First-principles data

formula & system & theory & remark & +6/+5 trap level above the valence band edge of amorphous InGaZnO4 [eV] \\
\hline
O vacancy with added SH near the interface of amorphous SiO2 on amorphous InGaZnO4 & in the amorphous InGaZnO4, 1.3 Å away from interface 1 & TASK & one site in one model; one charge is only metastable; the glass itself may hold the carrier; the passivant doesn't stay bonded at the defect; includes a wider rearrangement of the stack; an unsure charge correction; the same calculation in HSE06 missed its lab check & -0.34 \\